Simulation summary

Calculations on interstitial H in zinc-blende AlP (space group F-43m) (charge +1, no free-carrier scattering, 1e20 defects/cm³) with HSE06 (partly with r²SCAN force constants) + T-matrix and Boltzmann transport (remark: the same calculation in r2SCAN missed its lab check on dopants that give free carriers; the defect's scattering is probably a little low; rough, as an atom is too loosely held to be harmonic) yield an avg. phonon-defect relaxation rate 1/τ_def (f = 1 THz) of 1.2 ns⁻¹, an avg. phonon-defect relaxation rate 1/τ_def (f = 1.5 THz) of 17 ns⁻¹, an avg. phonon-defect relaxation rate 1/τ_def (f = 2 THz) of 230 ns⁻¹, an avg. phonon-defect relaxation rate 1/τ_def (f = 3 THz) of 94 ns⁻¹, an avg. phonon-defect relaxation rate 1/τ_def (f = 4 THz) of 74 ns⁻¹ and an avg. phonon-defect relaxation rate 1/τ_def (f = 6 THz) of 57 ns⁻¹.

Calculations on the reaction Si-O + H2O → Si-OH + H-O of one molecule with one Si-O bond in Hf2Si2O5N2 glass (at one 1.59 Å bond picked as typical, with the attacked Si bonded to 3 O and 1 N, and the leaving O to 2 Si at an angle of 171° to the bond, in the product) with r²SCAN+rVV10 (remark: a learned potential made the glass; other bonds change too; the attacked bond doesn't fully break) yield a Bader atomic charge Q of the attacked silicon centre of 3.20 e, a QTAIM charge of the leaving O atom of -1.53 e, an atoms-in-molecules (AIM) net charge of the molecule's oxygen of -1.42 e and a Bader charge of the transferred hydrogen of 0.64 e.

Calculations on one He atom in Si3N4 glass (at one cell's bottleneck, in a ring of 4 Si and 4 N atoms, centred 1.62 Å from the nearest atom of the undisturbed glass, closest contact He to Si 1.78 Å) with r²SCAN+rVV10 (remark: a learned potential made the glass) yield a hopping distance for the barrier crossing of 3.3 Å, a largest net atomic displacement in the glass network on barrier crossing of 0.1 Å, a barrier height of that single hop above the higher of its two minima, at coarser numerical settings of 0.96 eV and an energy barrier for that single jump from its lower-energy side at coarser settings of 1.54 eV.

With DFT-PBEsol, we obtain for the 4-formula-unit SrTiO3 perovskite supercell with 1 Zr substituted for Ti ((111) film clamped to the lattice of SrRuO3, space group P1, pseudocubic axes a ≤ b ≤ c) (remark: the same calculation in r2SCAN+rVV10 missed its lab check; for one orientation of the dopants; the cell is polar, so this may be a frozen ferroelectric's response; r2SCAN+rVV10 missed a lab check of how strain shifts anatase's soft mode; omits the quantum motion that keeps real SrTiO3 non-polar) a frequency of the soft mode polarized along a of 92 cm⁻¹, a soft-mode wavenumber along b of 92 cm⁻¹, a frequency of the c-polarised soft phonon of 156 cm⁻¹, a Δε_soft/ε_ion along a of 0.18, a fraction of the b-axis ionic permittivity due to the soft mode of 0.32 and a relative weight of the soft mode in the phonon part of the permittivity (E ∥ c) of 0.15.

With scalar-relativistic CCSD(T), we obtain for an isolated system of one neutral scandium atom and one neutral silver atom (lowest electronic state found, head-on collision, by centre-of-mass energy) (remark: not checked against measurements) a classical turning point at 1 eV of 2.010 Å, a classical turning point at 3 eV of 1.848 Å, a classical turning point at 10 eV of 1.593 Å, a classical turning point at 30 eV of 1.336 Å, a classical turning point at 100 eV of 1.052 Å and a classical turning point at 300 eV of 0.816 Å.

Calculations on wurtzite-type GaN ((0001) film at -3% biaxial strain) with r²SCAN+rVV10 yield a cell volume per cation of 21.59 Å³, an axial ratio of 1.704, an internal parameter u averaged over the cell of 0.3686 and a mean of the two in-plane normal stresses (positive in tension) of -15.2 GPa.

With HSE06 on r²SCAN geometries, we obtain for W interstitial at the 90° Shockley partial dislocation in cubic Si (space group Fd-3m) (Burgers vector 1/6⟨112⟩, line along ⟨110⟩, glide plane (111), core structure: glide set, with the double-period reconstruction, one defect per 15.4 Å of line) (remark: the same calculation in r2SCAN missed its lab check) a segregation energy to the dislocation for charge state 0, sign chosen so that positive means attraction of 0.50 eV and a segregation energy to the dislocation for charge state +1, sign chosen so that positive means attraction of 0.46 eV.

Calculations on the O atom (of those within 4 Å) whose 1s level changes most at an O vacancy (charge 0) in InGaZnO4 in the amorphous phase with r²SCAN ΔSCF (remark: not checked against measurements; a learned potential made the glass; some sites may ionize in a larger cell; some sites include a lasting rearrangement of the glass) yield a mean core-level binding-energy shift ΔEB of O 1s (6 sites bonded to 2 In and 1 Ga, zero at the O average of the defect-free film) of -0.38 eV, a site-averaged O 1s CLS in 2 In + 1 Ga + 1 Zn coordination (8 sites, site BE minus mean O BE in the defect-free film) of 0.24 eV, a mean core-level binding-energy shift ΔEB of O 1s (3 sites bonded to 2 In and 2 Zn, zero at the O average of the defect-free film) of -0.53 eV, a mean core-level binding-energy shift ΔEB of O 1s (3 sites bonded to 3 In and 1 Ga, zero at the O average of the defect-free film) of -0.33 eV, a mean core-level binding-energy shift ΔEB of O 1s (4 sites bonded to 1 In and 2 Ga, zero at the O average of the defect-free film) of -0.12 eV and a site-averaged O 1s CLS in 1 In + 1 Ga + 1 Zn coordination (7 sites, site BE minus mean O BE in the defect-free film) of -0.06 eV.

Calculations on Th at the coincidence interface of Ir(111) with TiN(001) (substituting on the most compressed Ir site, one solute atom per 1.02 nm², matched at 16:11 surface cells, rotated by 4.3°, TiN strained by 3.6% and 0.3%) with DFT-r2SCAN (remark: not checked against measurements; an idealized interface, with no sites tried inside the TiN) yield an energy of the segregated solute minus that of the solute on a substitutional site in bulk Ir of -0.67 eV.

Calculations on a single interstitial K atom in a-WO3 (Fermi level at mid-gap) with PBEsol on r²SCAN geometries (remark: not checked against measurements; a learned potential made the glass) yield a most stable charge state of 1 e.

With r²SCAN+rVV10, we obtain for acetone adsorbed on bare monoclinic HfO2(-111) (coverage 0.76 per nm², intact) (remark: a bond of the surface opens) a net Bader charge of the adsorbate of -0.11 e and a ΔE_vac on adsorption of -0.22 eV.

Calculations on Al(CH3)2* + ScBr3* → Al(CH3)2Br* + ScBr2* on Al3Sc(111) (Al/Sc termination) with harmonic transition-state theory on optB88-vdW//rev-vdW-DF2 (remark: the same calculation in rev-vdW-DF2 missed its lab check on barriers; the saddle is only one stage's, and another may be higher; a lower path, on which other bonds change too, may exist; DFT didn't follow the whole path) yield a log10 of the forward reaction rate per site in s⁻¹ at unit coverages and 200 °C of 0.6, a log10 of the forward reaction rate per site in s⁻¹ at unit coverages and 300 °C of 2.6, a log10 of the forward reaction rate per site in s⁻¹ at unit coverages and 400 °C of 4.1 and a log10(k_rev/s⁻¹) at 300 °C, per site at unit coverages of 10.4.

With DFT-r2SCAN, we obtain for cubic GaAs (space group F-43m) (under a constant hydrostatic tension of 2 GPa, in shear on (111) along [11-2], other stresses relaxed, stress and strain counted from the hydrostatic state) a normal strain εn across the shear plane at γ = 21% of 0.3 %, a normal strain εn across the shear plane at γ = 24.5% of 0.2 %, a normal strain εn across the shear plane at γ = 28% of 0.1 %, a normal strain εn across the shear plane at γ = 31.5% of -0.1 %, a normal strain εn across the shear plane at γ = 35% of -0.4 % and a normal strain εn across the shear plane at γ = 38.5% of -0.7 %.

Calculations on the reaction N (adatom) + Si (top layer) → N (top layer) + Si (adatom) (an adatom's exchange into the top layer) on clean Si(001)-2×1, strained by −3.0% in its plane (2.22 nm² cell) with transition-state theory on HSE06-D3(BJ)//r²SCAN+rVV10 (remark: not checked against measurements) yield a common logarithm of the reaction rate constant over the barrier (s⁻¹) at T = 400 °C of 5.1, a common logarithm of the reaction rate constant over the barrier (s⁻¹) at T = 600 °C of 6.9, a common logarithm of the reaction rate constant over the barrier (s⁻¹) at T = 800 °C of 8.0 and a common logarithm of the reaction rate constant over the barrier (s⁻¹) at T = 1000 °C of 8.8.

Calculations on the wet chemical oxidation of the Ge-Si bond in SiGe (cluster model GeH(SiH3)2-SiH3) by aqueous H2O2 (3 further explicit waters, etchant at 1 mol/L, one-step oxidation) with r²SCAN-D4/SMD//B3LYP-D4 (remark: this method missed its lab check; ωB97M-V's barriers for Ge and SiGe are far above those from measured etch rates) yield an activation free energy at 25 °C (largest rise from the reactants or any earlier minimum) of 88.2 kJ/mol and a log₁₀(k_TST/s⁻¹) per bond (25 °C, [etchant] = 1 M) of -2.7.

Calculations on the aqueous equilibrium [Sb(OH)4]⁻ + H4SiO4 ⇌ [Sb(H2SiO4)(OH)2(H2O)]⁻ + H2O (ligand, in any protonation state: silicate) with PBE0-D3(BJ)/SMD//B3LYP-D4 with 12 explicit outer waters (remark: not checked against measurements, and ωB97M-V/SMD's mean absolute error on binding constants is 1.8 log units) yield a log_10 K (25 °C) of 4.3.